Within harmonic transition-state theory on r2SCAN+rVV10//rev-vdW-DF2, the reaction cyclo[C(CHCHO)CHCHCHCH]* → cyclo[C(CHCH)CHCHCHCH]* + O* on Rh(100) (remark: the same calculation in rev-vdW-DF2 missed its lab check on barriers) is found to have a log10 of the forward rate constant in s⁻¹ (200 °C) of -1.4, a log10 of the forward rate constant in s⁻¹ (300 °C) of 1.1, a log10 of the forward rate constant in s⁻¹ (400 °C) of 2.8, a log10 of the backward rate constant in s⁻¹ (300 °C, per site at unit coverages) of -0.5 and a log10 of the reaction probability per collision from the gas (300 °C) of 0.0.

Sb_{Hf} in zircon-type HfSiO4 (spin state with total moment 1 μB for defect charge 0 and 0 μB for defect charge -1) was studied in r2SCAN + one-dimensional multiphonon theory with HSE06 coupling (remark: one charge is never the lowest (negative U); other routes probably dominate; such values missed their lab check badly, and real capture can be far faster), where its direct multiphonon capture cross-section at 300 K (hole capture at charge -1) equals 4.8e-22 cm².

Within DFT-HSE06, hydrogen interstitial (H_i) in amorphous In-Sn oxide with In:Sn = 5:1 (structure 1, 155 atoms per cell, EF = EC, μ = ½E(H2)) (remark: a learned potential made the glass; not checked against measurements; includes a lasting rearrangement of the glass) is found to have a formation energy at the most stable site (charge -1, as a hydroxyl beside two trapped electrons) of 0.63 eV.

Within RPBE, a Si dangling bond (backed by two Si and one O) near the interface of HfSiO4 on Si(001) (0.7 Å into the Si from interface 1, the upper (001) face of Si against HfSiO4, total charge 0, reaction: Si-H + HF → Si-F + H2) (remark: one path at one site in one model; not checked against measurements) is found to have an energy of the initial state relative to the neutral passivated site alone and HF in the gas of 0.67 eV, an energy of the transition state relative to the neutral passivated site alone and HF in the gas of 1.07 eV, an energy of the final state relative to the neutral passivated site alone and HF in the gas of -0.37 eV and a reaction energy from separated reactants to separated products of -0.98 eV.

Within DFT-r2SCAN, Au on Si's site near the interface of pseudomorphic Si0.75Ge0.25 on Si(001) (2.0 Å into the Si from interface 1, Si coordination 4) (remark: one site in one model) is found to have an effective correlation energy U (charge +2) of 0.02 eV, an effective correlation energy U (charge +1) of 0.28 eV, an effective correlation energy U (charge 0) of 0.27 eV and an effective correlation energy U (charge -1) of 0.45 eV.

Within DD-PBE0 on HSE06 geometries, Tc_{Ti} in rutile TiO2 (P4_2/mnm, No. 136) (charge 0, spin 3/2, about D2h symmetry, nucleus: Ti with 6 O at 1.93 to 2.00 Å, 2.98 Å from the atom with the most spin, mean of 2 alike) (remark: not checked against measurements) is found to have a quadrupole coupling eQVzz/h of ⁴⁷Ti of -17.4 MHz.

Within HSE06 on r2SCAN geometries, the nearest metal to an H on metal at an O vacancy holding one H (charge +1) in amorphous phase of In-Ga-Zn-O with 4:1:1 cation stoichiometry (remark: such values missed their lab check; a learned potential made the glass) is found to have a size of the quadrupole coupling C_Q of ⁷¹Ga (mean over 6 sites where that is Ga) of 18.0 MHz, a size of the quadrupole coupling C_Q of ⁷¹Ga (lowest of 6 sites where that is Ga) of 9.2 MHz, a size of the quadrupole coupling C_Q of ⁷¹Ga (highest of 6 sites where that is Ga) of 29.7 MHz and a scatter (1σ) of the size of the quadrupole coupling C_Q of ⁷¹Ga (over 6 sites where that is Ga) of 8.6 MHz.

Within PBEsol on HSE06 geometries, the Si_{C}-S_{C} associate in diamond (C) (charge -1, spin 1/2, about Cs symmetry, nucleus: Si with 3 C at 1.72 to 1.73 Å and 1 S at 1.93 Å, part of the defect, 2.73 Å from the atom with the most spin) is found to have a net spin on the atom (in its Voronoi cell) of 0.012 electrons.

Mo at the Σ9 (114)[1-10] symmetric tilt boundary in face-centred cubic Ir (occupying Ir lattice sites, 3.19 solutes per nm²) was studied in r2SCAN + Landauer transport (remark: this method missed its lab check on pure metals' clean boundaries; a lower structure may exist; may not be converged), where its specific resistance added to the clean boundary's equals 0.148 fΩ m², its specific resistance equals 0.698 fΩ m², its mean electron reflection probability equals 58.9 % and its Landauer conductance per area equals 0.8433 ×10¹⁵ S/m².

An O atom (bonded to 1 In, 1 Ga and 1 Zn; 3.23 Å from the defect) at interstitial H (charge -1; as H on metal; nearest metals In at 1.8 Å, Ga at 2.2 Å, Ga at 2.5 Å, Ga at 2.7 Å and In at 2.8 Å) in amorphous phase of In-Ga-Zn-O with 1:4:1 cation stoichiometry was studied in LAK on r2SCAN geometries (remark: such values missed their lab check; a learned potential made the glass; usually not the lowest form at this charge; includes a lasting rearrangement of the glass), where its quadrupole coupling C_Q of ¹⁷O equals 4.39 MHz.

Within r2SCAN with semicore states, an O atom (bonded to 2 Ga and 1 Zn at 1.84 to 1.89 Å) in a-Ga-Zn-O (cation ratio Ga:Zn = 1:2) (pristine structure from quench run 4) (remark: such values missed their lab check; a learned potential made the glass) is found to have a quadrupole coupling C_Q of ¹⁷O of 4.98 MHz.

Within r2SCAN + defect scattering theory, a single additional Si atom in NiSi2 (Fm-3m, No. 225) (kick-out configuration on an Ni site) (remark: not checked against measurements; the real crystal may never be dilute in its defects; less reliable, as a host atom has left its site; another form may be the real one) is found to have a residual resistivity in the dilute limit of 26.3 μΩ cm per at.%.